Computed values

AlNaS4Si (No. 82) by an optimally tuned hybrid => calculated band gap 5.93 eV
BaO7Si2Ti (No. 100) by DFT-HSE06 => calculated band gap 5.25 eV
NiP8 (No. 1) by DFT-r2SCAN => calculated band gap 0.53 eV
B2Ge2Li2O10Ti (No. 5) by DFT-r2SCAN => calculated band gap 4.57 eV
CMo3Zn2 (No. 213) by DFT-r2SCAN => calculated band gap 0.00 eV
paratellurite (tellurium dioxide) by DD-r2SCANH with spin-orbit coupling => calculated band gap 4.68 eV [experiment: optical gap = 3.75 eV (α)]
HfS2Se (No. 6) by HSE06 with spin-orbit coupling => calculated band gap 1.06 eV
AcBrSe (No. 14) by DFT-HSE06 => calculated band gap 3.80 eV
TlF (P4/nmm), start: r²SCAN by GW (G0W0@r2SCAN) => calculated band gap 4.57 eV
SrPtSi (F-43m) by DFT-r2SCAN => calculated band gap 0.00 eV
Ca5MgP4 (No. 11), start: r²SCAN by GW (G0W0@r2SCAN) => calculated band gap 2.36 eV
lithium digermanate (No. 37) by DFT-HSE06 => calculated band gap 5.33 eV
lanthanum nitride (No. 160) by GW (G0W0@r2SCAN) => calculated band gap 1.62 eV
B2BaC6 (No. 42) by DFT-r2SCAN => calculated band gap 0.38 eV
PoSb (No. 225) by r2SCAN+rVV10 => calculated band gap 0.00 eV
BaCu2GeS4 (No. 121) by DFT-r2SCAN => calculated band gap 1.11 eV [experiment: BaCu2GeS4 (trigonal): band gap = 2.47 eV]
PaReO6 (R-3) by DFT-HSE06 => calculated band gap 2.84 eV
La2Sb3Sr2 (No. 43) by DFT-r2SCAN => calculated band gap 0.00 eV
Li7Pb2 (P-3m1) by DFT-r2SCAN => calculated band gap 0.00 eV
KLiO (No. 198) by r2SCAN+rVV10 => calculated band gap 4.06 eV
germanium dichloride (No. 62) by r2SCAN+rVV10 => calculated band gap 2.36 eV
HfS3Sn (No. 148) by DFT-HSE06 => calculated band gap 1.06 eV
NaSeTl (No. 62) by HSE06+D3 => calculated band gap 1.56 eV
CuHg2IS2 (No. 36) by DFT-r2SCAN => calculated band gap 0.08 eV